{"formula": "wurtzite AlN", "sg": "P63mc", "case": "Cl on N's site, net spin 0 μB at charge +2 and 1 μB at charge +1", "xc": "HISS", "remark": "such values missed their lab check", "vertical absorption energy for exciting an electron from the defect at charge +1 to the conduction band [eV]": 2.86, "vertical luminescence energy for valence-band hole capture, initial defect charge +1 [eV]": 3.76}
{"formula": "sapphire (alumina)", "case": "aluminum-site tantalum, total spin moment of 1 μB in the +1 charge state and 2 μB in the 0 charge state", "xc": "HISS", "remark": "such values missed their lab check", "emission bandwidth at 0 K for electron capture by a center of charge +1 [eV]": 0.75, "spectral width of the emission at T = 0 K (h⁺ capture, initial q = 0) [eV]": 0.72}
{"formula": "reaction Pt(CH2CHCH2)2* → Pt(CH2CHCH2)* + CH2CHCH2* on Si-terminated PtSi(011) (axes b < a < c) precovered with 5.7 I per nm²", "case": "surface cell area 1.58 nm²", "xc": "harmonic transition-state theory on RPBE//rev-vdW-DF2", "remark": "the surface itself rearranges; the layer rearranges into a higher form than its reference, and a lower one may exist; an adsorbed state may be short-lived; may be too fast, as any rise to the separated fragments isn't counted; the reactant is unbound in this method, so this means little", "200 °C forward rate constant, log10(k/s⁻¹)": 11.9, "300 °C forward rate constant, log10(k/s⁻¹)": 12.2, "400 °C forward rate constant, log10(k/s⁻¹)": 12.4}
{"formula": "initially clean Mo(110) with 7.2 H atoms added per nm²", "case": "recoil ejection of Mo from the surface, 0 K, 0.84 nm² cell, one trajectory: Mo kicked outward along the normal with 8.211 eV, 10 Mo-Mo and 2 Mo-H bonds to the surface, 1.11 Å below the topmost atom", "xc": "r2SCAN molecular dynamics", "attractive force drawing Mo back to the surface after 139.39 fs [eV/Å]": 0.88, "attractive force drawing Mo back to the surface after 178.99 fs [eV/Å]": 0.40}
{"formula": "one N2 molecule on free-standing single-layer 1H-WS2 with two S atoms removed, one from each face, from the closest possible pair of sites", "case": "at its physisorption site", "xc": "r2SCAN+rVV10", "remark": "the molecule can also react with the sheet", "perpendicular distance d of the centre of mass from the sheet's central plane [Å]": 4.16, "in-plane separation between the molecular center of mass (COM) and the center of the defect [Å]": 0.34, "molecular tilt angle relative to the sheet normal [degrees]": 68, "atoms-in-molecules (AIM) net charge of the molecule [e]": -0.02, "minimum N(molecule)–W(membrane) separation [Å]": 4.22, "minimum N(molecule)–S(membrane) separation [Å]": 3.66}
{"formula": "amorphous ternary oxide containing indium and gallium in a mole ratio of 1 to 5", "case": "In atom (with a share of the trapped electrons; neighbours O at 2.10, 2.16 and 2.24 Å; nearest metal Ga at 2.64 Å; 1.35 Å from the defect) at an O vacancy (charge 0; the missing O was bonded to 1 In and 2 Ga; nearest metals In at 1.4 Å, Ga at 1.5 Å, Ga at 2.5 Å, In at 3.4 Å and Ga at 3.6 Å)", "xc": "DFT-r2SCAN", "remark": "such values missed their lab check, which had only other elements; a learned potential made the glass", "indium-115 quadrupolar coupling C_Q [MHz]": 313, "η_Q": 0.79}
{"formula": "gas-phase reaction Cu(nacnac)(PH3) → Cu(nacnac) + PH3", "case": "nacnac: N,N'-dimethyl-2,4-pentanediiminato", "xc": "a collision-limit estimate on PBE0-D3(BJ)", "remark": "not checked against measurements", "log10 of an upper bound on the high-pressure rate constant in s⁻¹ at 200 °C": 5.0, "log10 of an upper bound on the high-pressure rate constant in s⁻¹ at 300 °C": 7.2, "log10 of an upper bound on the high-pressure rate constant in s⁻¹ at 400 °C": 8.7}
{"formula": "amorphous ternary oxide containing gallium and zinc in a mole ratio of 2 to 1", "case": "Ga atom (bonded to 4 O; 3.53 Å from the defect) at interstitial H (charge -1; as H on metal; nearest metals Ga at 1.5 Å, Ga at 2.5 Å, Ga at 2.8 Å, Ga at 3.0 Å and Ga at 3.1 Å)", "xc": "DFT-r2SCAN", "remark": "not checked against measurements; a learned potential made the glass; usually not the lowest form at this charge; without the cell's charged background, about 0.2 eV higher per unit of positive charge; with the core hole its sign may differ", "initial-state Ga 1s core-level shift (CLS) from the mean Ga binding energy in the defect-free film [eV]": 0.23, "initial-state Ga 1s core-level binding energy shift relative to the same atom in the defect-free structure [eV]": 0.08}
{"formula": "Pca21 Hf0.5Zr0.5O2 with Se replacing 6.25% of the anions", "case": "at zero stress, single quasirandom Hf16Zr16O60Se4 supercell without domain walls, tensor axes: 1 long axis, 3 along P (P = 0 in fluorite)", "xc": "DFT-r2SCAN", "remark": "not checked against measurements", "elastic constant C11 [GPa]": 315, "elastic constant C22 [GPa]": 300, "elastic constant C33 [GPa]": 313, "elastic constant C23 [GPa]": 124, "elastic constant C13 [GPa]": 95, "elastic constant C12 [GPa]": 148}
{"formula": "HfSiO4", "sg": "I41/amd", "case": "B on Si's site next to Si on Hf's site, charge -2, Cs symmetry, local vibrational mode: the 2nd highest of 3, mostly of atoms other than the defect's B, in a phonon gap", "xc": "DFT-r2SCAN", "kinetic energy distribution (KED) fraction for the more strongly contributing of 2 O atoms located 1.55 Å from the defect B": 0.41, "proportion of the vibrational mode's kinetic energy carried by an O neighbour 1.55 Å away from the B of the defect (lesser share of 2 such neighbours)": 0.41, "fraction of the mode's kinetic energy localized on the defect's B atom": 0.05, "fractional contribution to the mode kinetic energy from a Si atom in the neighbourhood of the defect": 0.04}
{"formula": "silicon–carbon bond cleavage by HF under aqueous conditions for SiC or SiCO modeled as the cluster SiF3-CH2Si(OH)3", "case": "1 M etchant, 3 more waters treated explicitly, associative channel", "xc": "ωB97M-V/SMD//B3LYP-D4", "remark": "this method missed its lab check; the change with temperature is unreliable", "Gibbs free energy barrier at 80 °C (largest rise from the reactants or any preceding minimum) [kJ/mol]": 144.9, "log10 of the per-bond transition state theory rate in s⁻¹ at 80 °C in 1 M etchant": -8.6}
{"formula": "zinc-blende gallium arsenide", "case": "gallium-site iridium, total spin moment of 1 μB in the +1 charge state and 2 μB in the 0 charge state", "xc": "DFT-HSE06", "remark": "the spin is unsure", "mass-weighted displacement ΔQ between charge states +1 and 0 [amu^½ Å]": 2.56, "maximum ionic displacement between the +1 and 0 charge states [Å]": 0.11}
{"formula": "AlN with dual cation substitution by Mg (8.33%) and Hf (8.33%) in the layered-hexagonal (h-BN-type) phase, layers held planar", "case": "epitaxial constraint: wurtzite-phase (0001), biaxial strain -1%, single quasirandom configuration, Al40Mg4Hf4N48", "xc": "r2SCAN+rVV10", "effective coordination number around Al": 3.4, "mean Al bond length [Å]": 1.812, "effective coordination number around Mg": 3.9, "mean Mg bond length [Å]": 1.961, "effective coordination number around Hf": 4.1, "mean Hf bond length [Å]": 1.997}
{"formula": "reaction Ir(C2H4)2(acac)* → Ir(C2H4)2* + acac* on Ir(111) precovered with 23.0 B per nm²", "case": "1.61 nm² cell, acac: acetylacetonate", "xc": "optB88-vdW//rev-vdW-DF2", "remark": "the same calculation in rev-vdW-DF2 missed its lab check on clean surfaces' barriers; the layer has a lower arrangement that the search missed; the barrier may be too high, as the path starts above the reactants' lowest state; the search may have missed a lower arrangement of the layer; the saddle is mainly another motion than the bond's breaking", "E_TS − E_IS, with the adsorbed reactant as initial state [eV]": 0.68, "transition-state energy relative to the gas-phase reactant [eV]": -2.07}
{"formula": "clean Rh(111)", "case": "reaction Cl* + AlMe2* → AlMe2Cl (ligand's removal by a reducing agent's fragment; following AlMe2Cl → AlMe2* + Cl*; the grafted Al is bonded to three Rh of the surface), 0.99 nm² surface cell", "xc": "rev-vdW-DF2//r2SCAN+rVV10", "remark": "not checked against measurements; its electronic state is in doubt; r2SCAN+rVV10's magnetism here may be an artefact", "barrier height [eV]": 0.26, "barrier for the back reaction of the adsorbed products [eV]": 0.12, "maximum uphill energy along the full pathway through desorption, from any state to any later one [eV]": 2.20}
{"formula": "anatase TiO2(001) hydroxylated to 4.7 terminal OH groups/nm²", "case": "surface Ti atom (bonded to 5 O and H; 1.7 Å below the adsorbate-free surface's top heavy atom) beside intact adsorbed trisilylamine, adsorbed at a surface density of 0.78 × 10¹⁴ per cm²", "xc": "HSE06 ΔSCF on r2SCAN+rVV10 geometries", "remark": "its lab check passed, but had no case like this; the real surface's full reconstruction is left out; its calibration, in a metal, may not carry over; less sure for a transition metal in a compound", "Ti 2p3/2 binding energy (referenced to the vacuum level of the adsorbate-free surface, calibrated to one measured line) [eV]": 463.70}
{"formula": "cyclo[C(CH3)(SiI3)CHCHCHCH]* → (MeCp)* + SiI3* on the Si-terminated HfSi(210) surface (axes b < c < a)", "xc": "harmonic transition-state theory on RPBE//rev-vdW-DF2", "remark": "an adsorbate has partly split; it probably has a faster way to split; further bonds break past the saddle", "200 °C forward rate constant, log10(k/s⁻¹)": 11.3, "300 °C forward rate constant, log10(k/s⁻¹)": 11.7, "400 °C forward rate constant, log10(k/s⁻¹)": 12.0, "log10 of the backward rate constant in site⁻¹ s⁻¹ at 300 °C and unit coverages": -7.5}
{"formula": "reaction 5 Ti(CH3)Cl3(g) + 54 SiH2I2(g) → Ti5Si3(s) + 36 SiHI3(g) + 15 SiH3Cl(g) + 11 H2(g) + 5 CH4(g)", "xc": "optB88-vdW//rev-vdW-DF2", "remark": "this method missed its lab check, putting depositions too far uphill", "reaction energy (electronic) [eV]": -2.81, "ΔG_rxn (200 °C, each gas at 1 bar) [eV]": -4.31, "ΔG_rxn (300 °C, each gas at 1 bar) [eV]": -4.64, "ΔG_rxn (400 °C, each gas at 1 bar) [eV]": -5.05}
{"formula": "4-atom Zn nanocluster on adsorbate-free beta-Si3N4(0001)", "case": "no reaction with the surface", "xc": "DFT-PBEsol", "remark": "the same calculation in r2SCAN+rVV10 missed its lab check; the surface is metastable, as it has a lower form", "ΔE(upright or heaped − flat-lying) [eV]": 0.41}
{"formula": "gaseous V(NtBu)Br3", "case": "name: tribromo(tert-butylimido)vanadium", "xc": "G0W0@ωB97X-D3(BJ)//ωB97X-D3(BJ)", "remark": "not checked against measurements", "ionization energy of occupied level 13, counted from the highest, degenerate levels grouped [eV]": 16.3, "ionization energy of occupied level 14, counted from the highest, degenerate levels grouped [eV]": 18.5, "ionization energy of occupied level 15, counted from the highest, degenerate levels grouped [eV]": 23.1, "ionization energy of occupied level 16, counted from the highest, degenerate levels grouped [eV]": 23.7, "ionization energy of occupied level 17, counted from the highest, degenerate levels grouped [eV]": 23.7, "ionization energy of occupied level 18, counted from the highest, degenerate levels grouped [eV]": 27.8}
{"formula": "(V_S + F) near the interface of monolayer MoS2 with an overlying amorphous HfO2 film", "case": "interface 1, 1.5 Å deep in the monolayer MoS2", "xc": "HSE06+D3(BJ)", "remark": "one site in one model", "total spin magnetic moment (q = +1) [Bohr magnetons]": 0.00, "nearest-neighbour distance of the F atom (F–Mo), q = +1 [Å]": 2.191, "IAO-based partial atomic charge on F at total charge +1 [e]": -0.49}
{"formula": "amorphous ternary oxide containing indium and gallium in a mole ratio of 1 to 2", "case": "O atom (bonded to 1 In and 2 Ga; 3.34 Å from the defect) at an O vacancy (charge 0; the missing O was bonded to 3 Ga; nearest metals Ga at 1.6 Å, Ga at 1.7 Å, Ga at 2.3 Å, Ga at 2.9 Å and Ga at 3.1 Å)", "xc": "HSE06 on r2SCAN geometries", "remark": "such values missed their lab check; a learned potential made the glass", "C_Q (e²qQ/h) of ¹⁷O [MHz]": 5.71}
{"formula": "polar orthorhombic ZrO2 (space group 29) with cation-site Gd at 12.5% and compensating O vacancies on 3.12% of the O sublattice", "case": "(001) film, equibiaxial strain +2%, one SQS realization, cell contents Zr28Gd4O62", "xc": "DFT-PBEsol", "remark": "not checked against measurements; a more distorted form of the stress-free polar phase is lower", "average clamped static dielectric constant": 28.9, "ε_⊥ (static, normal to the film plane, fixed strain)": 31.8, "mean high-frequency relative permittivity": 5.30, "static dielectric tensor component ε_11 at fixed strain, with 1 along the long axis a": 23.8, "b-axis static k value at fixed strain": 31.2, "static dielectric tensor component ε_33 at fixed strain, with 3 along the polar axis c": 31.8}
{"formula": "reaction SiHCl3* → SiCl3* + H* on Si-terminated Mo3Si(110) precovered with 3.7 PF3 per nm²", "case": "surface cell area 1.35 nm²", "xc": "r2SCAN+rVV10//rev-vdW-DF2", "remark": "the same calculation in rev-vdW-DF2 missed its lab check on clean surfaces' barriers", "E_TS − E_IS, with the adsorbed reactant as initial state [eV]": 0.46}
{"formula": "V on Ti's site in amorphous Ru50Ti50", "case": "mean over sites", "xc": "PBEsol on r2SCAN geometries", "remark": "not checked against measurements; a learned potential made the glass; only 1 site gave a value", "substitution energy with bulk V and bulk Ti as reference states [eV]": 0.50}
{"formula": "thermally driven atomic layer deposition of RhSi on RhSi(011) (MnP prototype, b < a < c, Si termination) with a three-pulse Rh(CH2CHCH2)3–SiH4–H2 cycle", "case": "doses: 10 Pa for 2 s then 100 Pa for 10 s then 100 Pa for 10 s, with 5 s purges", "xc": "a mean-field microkinetic model on r2SCAN+rVV10//rev-vdW-DF2 (worse than guessing on published processes)", "remark": "this model missed its lab check; depends on steps whose barriers are unknown; growth from the precursor alone may be false; the precursor already loosens a ligand as it lands; the model has no sink for the precursor's carbon, so any that stays limits growth; near this end, the deposit may be partly another silicide or the metal", "minimum temperature of the ALD window, scanned from 50 to 400 °C [°C]": 100}
{"formula": "carbon", "sg": "Fd-3m", "case": "substitutional indium atom, total spin moment of 2 μB in the +1 charge state and 1 μB in the 0 charge state", "xc": "DFT-r2SCAN", "mass-weighted displacement ΔQ between charge states +1 and 0 [amu^½ Å]": 0.44, "maximum ionic displacement between the +1 and 0 charge states [Å]": 0.03}
{"formula": "zinc and tin co-doped zinc blende GaN, 16.7 at.% Zn and 16.7 at.% Sn on the cation sublattice", "case": "unstressed, disorder represented by a single Ga32Zn8Sn8N48 quasirandom cell", "xc": "DFT (LDA)", "remark": "not checked against measurements", "ΔE relative to wurtzite [meV per formula unit]": -11.1}
{"formula": "bare W(110)", "case": "band of the C-O stretch of CO bonded to Mo (the highest in wavenumber of 3 such; one mode per cell) at the reacting site after the step Mo(CO)6 → Mo(CO)5* + CO*, 1.1 nm² cell", "xc": "rev-vdW-DF2", "remark": "not checked against measurements; the product may have lower forms", "IR band intensity per simulation cell (electric field along the surface normal) [km/mol]": 600}
{"formula": "cassiterite (tin dioxide)", "case": "tin-site niobium neighboring tin-site gallium, charge +1, spin 1/2, about Cs symmetry, nucleus: Sn with 6 O at 2.06 to 2.07 Å, 4.67 Å from the atom with the most spin", "xc": "r2SCAN on HSE06 geometries", "remark": "the isotropic part lacks core polarization", "isotropic ¹¹⁹Sn hyperfine coupling constant A_iso [MHz]": 20.7, "anisotropic part (A∥ − a)/2 of the ¹¹⁹Sn hyperfine interaction [MHz]": 0.46}
{"formula": "HF-loaded (3.8 per nm²) GaN(0001) with 75 % F coverage relative to top-layer Ga", "case": "1.05 nm² surface cell", "xc": "r2SCAN+rVV10", "remark": "a rebuilt layer, which a real surface needn't reach; from a provisional projection; the polar slab has an unscreened field", "⟨ICOHP⟩ of F–Ga bonds, added F bound to 2 Ga [eV]": -3.90, "mean ICOBI per F–Ga bond, added F with 2 Ga neighbours": 0.37}
{"formula": "bare Cu(100)", "case": "one impact of a neutral 25 eV Ar atom, incident along the normal, aimed at a point 0.1 Å from the highest Cu atom, on a line that passes 0.10 Å from Cu at the top and 1.69 Å from Cu 1.8 Å below the top, slab at 0 K, depths below the host's highest atom, negative above it", "xc": "r2SCAN molecular dynamics", "remark": "one trajectory, not a mean", "projectile depth at 1.2 fs [Å]": -3.97, "projectile depth at 7.1 fs [Å]": -3.32, "projectile depth at 13 fs [Å]": -2.67, "projectile depth at 19 fs [Å]": -2.02, "projectile depth at 25.5 fs [Å]": -1.39, "projectile depth at 27 fs [Å]": -1.29}